Calculated properties

Cu2SiSeS2 in Cc was studied in AM05 (remark: doubtful: it includes the strain energy of another functional's geometry), where its formation energy equals -0.36 eV atom⁻¹.
Within HSE06, FeLuSrBaO6 in F-43m (remark: doubtful: it includes the strain energy of another functional's geometry) is found to have a formation energy of -2.47 eV atom⁻¹.
TaNb11 in Cmmm was studied in HSE06, where its formation energy equals 0.00 eV atom⁻¹.
ordered Sc4.5In1.5N in P-3m1 was studied in HSE06, where its formation energy equals -0.95 eV atom⁻¹.
CoMo2Si2 in C2/m was studied in r2SCAN, where its formation energy equals -0.30 eV atom⁻¹.
TiSiP in P4/nmm was studied in r2SCAN, where its formation energy equals -0.70 eV atom⁻¹.
Within OFR2, Fe2CuInSe4 in I-42m (remark: doubtful: it includes the strain energy of another functional's geometry) is found to have a formation energy of -0.30 eV atom⁻¹.
Within BEEF-vdW, CuPd2Ge in Fm-3m is found to have a formation energy of -0.29 eV atom⁻¹.
Cd2BaK2Se4 in C2/m was studied in PBEsol, where its formation energy equals -1.12 eV atom⁻¹.
Within OFR2, AlSe2 in Pa-3 (remark: doubtful: it includes the strain energy of another functional's geometry) is found to have a formation energy of -0.55 eV atom⁻¹.
Within SevenNet-l3i5 (machine-learned potential), TiZrHf2O8 in C2/m is found to have a formation energy of -3.33 eV atom⁻¹.
RePt2 in I41/amd was studied in OFR2 (remark: doubtful: it includes the strain energy of another functional's geometry), where its formation energy equals -0.03 eV atom⁻¹.
Hg3CdGe2Si2P8 in C2 was studied in vdW-DF-cx (remark: doubtful: it includes the strain energy of another functional's geometry), where its formation energy equals -0.05 eV atom⁻¹.
C2Cl4N3Sb in Cmcm was studied in r2SCAN+D3(BJ), where its formation energy equals -0.08 eV atom⁻¹.
NiGe2 in C2/m was studied in PET-OMat-S (machine-learned potential), where its formation energy equals -0.12 eV atom⁻¹.
Within optB88-vdW, ScMn2P2 in I4/mmm (remark: doubtful: it includes the strain energy of another functional's geometry) is found to have a formation energy of -0.88 eV atom⁻¹.